Calculated properties

We ran r2SCAN+rVV10 on the (01-12) surface of α-quartz-type GaAsO4 [P3121] and found that its semilocal IP is 9.10 eV and its semilocal EA is 5.00 eV. We ran r2SCAN+rVV10 on the (21-31) surface of TeO3 [R-3c] (atoms: as cut) and found that its semilocal IP is 7.55 eV and its semilocal EA is 5.47 eV. When Ra2CdO3(010) [Imm2] (atoms: as cut) is calculated with r2SCAN+rVV10, the semilocal IP is 3.11 eV and the semilocal EA is 2.00 eV. We ran r2SCAN on the (011) surface of Li6Ba8Mg2NF23 [Imm2] (remark: from the mean of two faces 0.5 eV apart) and found that its semilocal IP is 2.48 eV and its semilocal EA is -0.10 eV. When a (010)-oriented surface of thallium triiodide (TlI3) [Cmcm] (against: TiO2) is calculated with r2SCAN+rVV10, the semilocal IP is 6.25 eV and the semilocal EA is 5.35 eV. When Na6SrCaBi2O10(10-1) [C2] (against: water) is calculated with r2SCAN+rVV10 (remark: a learned potential puts a cut that couldn't be used 0.16 J/m² lower), the semilocal IP is 5.10 eV and the semilocal EA is 3.19 eV. When the (110) surface of Ge7SiO16 [Cmmm] is calculated with r2SCAN+rVV10 (remark: about 0.3 eV less on a face of like energy), the semilocal IP is 8.62 eV and the semilocal EA is 5.77 eV. When CsMgScS3(010) [Cmcm] is calculated with r2SCAN+rVV10, the semilocal IP is 3.47 eV and the semilocal EA is 0.97 eV. We ran r2SCAN+rVV10 on HgZnGeS4(001) [I-4] (remark: about 1.3 eV more on a face of like energy) and found that its semilocal IP is 6.23 eV and its semilocal EA is 4.30 eV. We ran r2SCAN+rVV10 on a (001)-oriented surface of cesium tetrathiotungstate (Cs2WS4) [Pnma] (against: water) and found that its semilocal IP is 5.20 eV and its semilocal EA is 2.78 eV. We ran r2SCAN+rVV10 on Li2SnTeO6(010) [Pnn2] (atoms: as cut) and found that its semilocal IP is 8.76 eV and its semilocal EA is 5.64 eV. When Si2Se3S(110) [I212121] is calculated with r2SCAN+rVV10 (remark: from the mean of two faces 0.3 eV apart), the semilocal IP is 6.22 eV and the semilocal EA is 4.22 eV.